baddeleyite-type hafnium oxide, Li interstitial (Liᵢ), spin state with total moment 0 μB for defect charge +1 and 1 μB for defect charge 0 / DD-r2SCAN (remark: one charge is never the lowest (negative U); from an extrapolated curve; such barriers missed their lab check, and real ones can be far lower) / electron capture barrier Eb (classical, CCD, initial charge state q = +1) 0.02 eV / Marcus barrier height for electron trapping at the defect with charge +1 0.03 eV
β-Si3N4 (P63/m), vacancy of N, on the N site with 3 Si neighbours at a mean 1.74 Å, net spin 1 μB at charge -2 and 0 μB at charge -3 / HISS (remark: a lower electronic state was found; such barriers missed their lab check, and real ones can be far lower) / electron capture barrier Eb (classical, CCD, initial charge state q = -2) 0.06 eV / Marcus barrier height for electron trapping at the defect with charge -2 0.07 eV
4H-silicon carbide, Hg-for-Si substitution (Hg_Si), at a hexagonal (h) Si lattice site, total spin moment 2 μB in the 0 charge state and 1 μB in the -1 charge state / HISS (remark: from an extrapolated curve; such barriers missed their lab check, and real ones can be far lower) / electron capture barrier Eb (classical, CCD, initial charge state q = 0) 2.44 eV / classical thermal barrier for hole capture from the 1D configuration-coordinate model, starting charge state -1 0.85 eV
alpha-quartz SiO2 (P3221), vacancy of O next to a vacancy of Si, net spin 0 μB at charge 0 and 1 μB at charge -1, in a metastable form at charge -1 / HISS (remark: a lower electronic state was found; the carrier changes its orbital on the way; one vibration describes it poorly; from an extrapolated curve; such barriers missed their lab check, and real ones can be far lower) / electron capture barrier Eb (classical, CCD, initial charge state q = 0) 0.02 eV
wurtzite gallium nitride, antisite N on the Ga sublattice (N_Ga), M_tot = 0 μ_B at q = 0, M_tot = 1 μ_B at q = -1, metastable state at q = 0 / DD-r2SCAN (remark: such barriers missed their lab check, and real ones can be far lower) / electron capture barrier Eb (classical, CCD, initial charge state q = 0) 0.28 eV / Marcus barrier height for electron trapping at the defect with charge 0 0.08 eV / Marcus activation energy for hole capture by the defect in charge state -1 0.70 eV
diamond cubic silicon (Fd3̄m), complex formed by a substitutional Al dopant and a vacancy (Al_Si–v_Si), spin state with total moment 1 μB for defect charge 0 and 2 μB for defect charge -1 / HISS (remark: the spin is unsure; such barriers missed their lab check, and real ones can be far lower) / electron capture barrier Eb (classical, CCD, initial charge state q = 0) 1.48 eV / Marcus barrier height for electron trapping at the defect with charge 0 0.43 eV / Marcus activation energy for hole capture by the defect in charge state -1 0.27 eV